| Crystal | Space group | Case | Theory | Formation energy [eV/atom] |
|---|---|---|---|---|
| PdHfO₄ | #14 | - | r2SCAN meta-GGA | -2.05 |
| Ba3ScPtBi4 | Cm | no spin | r2SCAN meta-GGA | -1.00 |
| YZnGaO4 | Pnma | - | r2SCAN meta-GGA | -2.57 |
| Na2Mn3O4 | P-3m1 | - | r2SCAN+U | -1.72 |
| KSrSb | #129 | - | r2SCAN+rVV10 | -0.92 |
| Fe6C | C2/m | - | r2SCAN meta-GGA | 0.10 |
| Ge13Si4 | Fd-3m | no spin | r2SCAN meta-GGA | 0.06 |
| ZnSeF₆ | #62 | - | r2SCAN+rVV10 | -2.07 |
| Sr4Ni2O7 | Cmce | - | r2SCAN+U | -2.32 |
| InTi₃N₅ | #129 | - | r2SCAN meta-GGA | -1.25 |
| CuCoB₂O₅ | #132 | - | r2SCAN+U | -1.77 |
| InMoO₃ | #12 | - | r2SCAN+rVV10 | -1.84 |
| Fe5N | P2/m | - | r2SCAN meta-GGA | -0.06 |
| GaP₃N₆ | #15 | - | r2SCAN+rVV10 | -0.59 |
| BaCu₃NbO₅ | #1 | non-spin-polarized | r2SCAN meta-GGA | -1.95 |
| Si₂Se₃ | #178 | - | r2SCAN+rVV10 | -0.43 |